Calculated properties

Al(CH3)Br2 adsorbed on Al-terminated Al3Ti(110); rev-vdW-DF2 (remark: this method missed its lab check on binding energies); harmonic free energy of adsorption at 10 Pa and 200 °C -0.55 eV; harmonic free energy of adsorption at 10 Pa and 300 °C -0.29 eV; harmonic free energy of adsorption at 10 Pa and 400 °C -0.03 eV
reaction of MoF5(g) with 5 SiH(CH3)3(g) to give Mo(s), 5 SiF(CH3)3(g) and 5/2 H2(g); r2SCAN+rVV10//rev-vdW-DF2 (remark: this method missed its lab check, putting depositions too far uphill); electronic reaction energy ΔEr -6.50 eV; reaction free energy at 200 °C with each gas at 1 bar -7.12 eV; reaction free energy at 300 °C with each gas at 1 bar -7.24 eV; reaction free energy at 400 °C with each gas at 1 bar -7.36 eV
O at an interstitial site in amorphous In-Ga-Zn oxide (In:Ga:Zn = 1:1:2 at. ratio), site relaxing to an O–O peroxide dimer in the 0 charge state, with neighbors Zn at 2.01 Å and In at 2.17 Å on one end, Zn at 1.97 Å and In at 2.29 Å on the other; HSE06 (remark: a learned potential made the glass; not checked against measurements, and a related check on crystals missed; the RPA puts such levels lower in energy; one site in one model; includes a lasting rearrangement of the glass); (0/2−) level's depth below the conduction band minimum 0.92 eV
low-density amorphous structure of InGaZnO4 at 5.24 grams per cubic centimetre, O atom (neighbours Ga at 1.83 Å (which has 4 O), Zn at 1.91 Å (3 O), In at 2.14 Å (6 O)), no defects, quench #3, broadening = 1 eV, energy calibrated to expt. ZnO peak; r2SCAN with half a core hole (remark: not checked against measurements; a learned potential made the glass); absolute height of the 1st of 4 peaks in the oxygen K-edge absorption spectrum 1.09 Mb; O K-edge absorption cross section at the 2nd of 4 peaks 0.96 Mb; oxygen K-edge X-ray absorption cross section at peak 3 of 4 1.00 Mb; σ_peak (O K-edge, peak 4 of 4) 0.59 Mb
Al/Rh-terminated RhAl(110) with adsorbed P2; rev-vdW-DF2 (remark: an adsorbate's atoms are at most weakly bonded to each other); net charge of the adsorbed species by Bader analysis -0.76 e; adsorbate-induced work function change, one adsorbate per 1.01 nm² 0.15 eV; highest unscaled harmonic adsorbate frequency ω_max 318 cm^-1
hydroxylated m-HfO2(-111) with 2.3 terminal and 2.3 bridging OH groups per nm², band of the bend of OH bonded to two Hf (the highest in wavenumber of 3 such; one mode per cell) at the reacting site after the step OH* + EtSH → SEt* + H2O, cell covering 1.3 square nanometres; PBEsol (remark: not checked against measurements; the product may have lower forms); IR band intensity per simulation cell (electric field along the surface normal) 0.6 km/mol
a-In-Zn-O (cation ratio In:Zn = 1:1), O atom (neighbours Zn at 1.95 Å (which has 5 O), Zn at 1.98 Å (4 O), Zn at 2.07 Å (5 O), In at 2.24 Å (6 O)), undefected host, quenched structure no. 2; r²SCAN (remark: not checked against measurements; a learned potential made the glass); initial-state contribution to the O 1s binding energy shift from the average over O atoms in the defect-free film -0.42 eV
electron-induced loss of a singly charged fluorine cation from gas-phase ZrF4(OH2) leaving neutral ZrF3(OH2) and 2 free electrons; ωB97M-V//ωB97X-D3(BJ) (remark: not checked against measurements); 0 K thermochemical threshold energy 24.16 eV
gaseous triethoxoaluminium (Al(OEt)3), O atom (bonded to C and Al; one of 3 alike), isolated molecule; HSE06 ΔSCF on r2SCAN+rVV10 geometries (remark: its lab check passed, but lacked some of these elements); O 1s binding energy (referenced to the vacuum level, calibrated to one measured line) 537.19 eV; O 1s binding energy shift relative to O bonded to 2 H in gas-phase H2O -2.71 eV
β-Si3N4 (0001) with surface densities of 6.0 nm⁻² for NH2 and 6.0 nm⁻² for NH, surface N atom (bonded to 2 H and 2 Si; donating 2 H bonds to N; 1.4 Å below the adsorbate-free surface's top heavy atom) beside the adsorbed product of the step N-MoCl4* + N2H4 → N-MoCl3(NHNH2)* + HCl (earlier: MoCl5 binds at N-H and loses Cl as HCl), adsorption density 0.67 nm⁻²; PBEsol ΔSCF on r2SCAN+rVV10 geometries (remark: its lab check passed, but had no case like this; the product may have lower forms); BE(N 1s) relative to E_vac of the surface prior to adsorption (single-line experimental calibration) 402.78 eV; ΔEB(N 1s) relative to the substrate line 2.23 eV
O at an interstitial site in amorphous In-Ga-Zn oxide (In:Ga:Zn = 1:2:1 at. ratio), at a site where it rests at charge 0 as a peroxide ion, with O bonded to Ga at 1.91 Å, Zn at 1.94 Å, and O bonded to Ga at 1.87 Å; HSE06 (remark: a learned potential made the glass; not checked against measurements, and a related check on crystals missed; a single hole may be bound too weakly; one site in one model); effective U of the defect -0.45 eV
Ti2PbC in P63/mmc, r2SCAN structure; r2SCAN + Boltzmann transport with a constant mean free path (remark: this method missed its lab check; so anisotropic that a polycrystal's value can lie far from the mean); ordinary Hall effect (OHE) coefficient in a weak a-axis magnetic field at 295 K (negative for electrons) -2.69 ×10⁻¹⁰ m³/C; normal Hall coefficient at 295 K in a weak magnetic field parallel to c (negative for n-type conduction) -2.11 ×10⁻¹⁰ m³/C; ordinary RH at 295 K (low-field limit, directional average, negative if electron-like) -2.50 ×10⁻¹⁰ m³/C
gas-phase ion-pair formation e⁻ + HfCp(NH2)2 → Hf(NH2)2⁺ + Cp⁻ + e⁻; r2SCAN-D4//ωB97X-D3(BJ) (remark: not checked against measurements); 0 K thermochemical threshold energy 8.79 eV
amorphous Ta75Si25, without spin; r²SCAN (remark: not checked against measurements; a learned potential made the glass; rough, from one cell); bulk modulus 210 GPa
pristine RuAl(110), surface Ru atom (bonded to 6 Al and 4 Ru, and to 3 C of the adsorbate; 0.3 Å above the adsorbate-free surface's top heavy atom) beside reacted thiophene (rearranged), adsorption density 1.00 nm⁻²; PBEsol ΔSCF on r2SCAN+rVV10 geometries (remark: its lab check passed, but had no case like this; other products may be lower); ΔEB(Ru 3d5/2) relative to the substrate line 0.53 eV
EtCp adsorbed on Ni(111); RPBE//rev-vdW-DF2 (remark: the same calculation in rev-vdW-DF2 missed its lab check); ΔE_form (ref. CH4(g) and H2(g)) 7.75 eV
6.25 cat.% Y + 3.12 cat.% Ce co-doped tetragonal Hf0.5Zr0.5O2 (P42/nmc) with compensating O vacancies on 1.56% of O sites, stress-free, Zr15Hf14Y2CeO63 SQS supercell, one configuration; LDA (remark: the same calculation in r2SCAN+rVV10 missed its lab check); mean static dielectric constant at fixed strain 40.6; lowest eigenvalue of the clamped static dielectric tensor 25.0; middle principal static relative permittivity at fixed strain 38.5; largest principal low-frequency dielectric constant, clamped (fixed strain) 58.3
Sc5Si3 in P63/mcm, r2SCAN structure; PBEsol + Boltzmann transport with a constant relaxation time (remark: the same calculation in r2SCAN missed its lab check on Hall coefficients for a constant mean free path); ordinary Hall effect (OHE) coefficient in a weak a-axis magnetic field at 295 K (negative for electrons) -11.8 ×10⁻¹⁰ m³/C; normal Hall coefficient at 295 K in a weak magnetic field parallel to c (negative for n-type conduction) -9.63 ×10⁻¹⁰ m³/C; ordinary RH at 295 K (low-field limit, directional average, negative if electron-like) -11.1 ×10⁻¹⁰ m³/C
Ru(PF3)2* ⟶ Ru(PF3)* + PF3* dissociation on the mixed Ru/Si-terminated (110) facet of RuSi (CsCl type); rev-vdW-DF2 (remark: an earlier saddle may be higher); breaking Ru-F bond distance at the TS 3.44 Å; magnitude of the imaginary frequency at the transition state in the rigid-slab approximation 53 cm^-1; net Bader charge on the adsorbate in the activated complex -0.57 e; change in forward activation energy on including zero-point energy -0.01 eV
P at the Σ5 CSL twist boundary on the (001) plane of fcc Rh, interstitial, 2.77 solute atoms/nm²; LAK + Landauer transport (remark: the same calculation in r2SCAN missed its lab check on pure metals' clean boundaries; the solute changed the boundary's structure; the functionals differ widely on the added resistance; may not be converged); ΔRA relative to the clean boundary 0.065 fΩ m²; specific resistance 0.440 fΩ m²; mean electron reflection probability 51.4 %; area-normalized Landauer conductance 1.167 ×10¹⁵ S/m²
Pt_Si defect in the topmost plane of the Si-terminated (011) surface of IrSi, lattice parameters b < a < c; rev-vdW-DF2 (remark: this method missed its lab check on pure metals); formation energy of substitutional Pt on the Si site (referenced to the elemental solids) 2.04 eV
clean TiN(100) versus amorphous Al2O3 with a surface OH density of 7.2 per nm², initial uptake of bis(ethylbenzene)molybdenum after the inhibitor 3-hexyne (100 Pa; a layer with a one-molecule gap in each cell wherever it stays), 10 Pa precursor partial pressure; transition-state theory on r2SCAN+rVV10 (no better than guessing on published processes) (remark: this method missed its lab check on sticking probabilities; first steps on ideal surfaces, not a film's selectivity; one patch of a glass that a learned potential made; the slab has a lower form; this approach missed its lab check on selectivity; uptake on Al2O3 may be too low; uptake on TiN(100) is rough); lg of the uptake rate on TiN(100) relative to that on Al2O3, at 150 °C 0.3
unsupported 5-cation-layer (111) slab cleaved from ferroelectric o-ZrO2 (Pca21), biaxially strained by -3%, bare surfaces, polar axis [001], surface polarity assigned as cut; r2SCAN+rVV10 (remark: not checked against measurements; the film left that phase as it relaxed, and what it became depends on the search); surface excess stress per side of the slab, parallel to the 6.96 Å cell axis (negative if compressive) 7.93 N/m; excess in-plane normal force per unit width per face perpendicular to the 6.96 Å cell edge (positive in tension) 12.22 N/m; magnitude of the excess shear stress per face along the 6.96 Å cell edge 0.69 N/m
gas-phase dissociative electron attachment e⁻ + HMe-amd → CH3NHCNCH3⁻ + CH3, parent molecule: N,N'-dimethylacetamidine; r2SCAN-D4//ωB97X-D3(BJ) (remark: not checked against measurements); 0 K thermochemical threshold energy 2.81 eV